W₂Mo₇Se₄S₆₂ [C2, no. 5], (001) face, against: water
functional: r2SCAN+rVV10
semilocal ionisation energy: 5.65 eV
semilocal electron affinity: 3.75 eV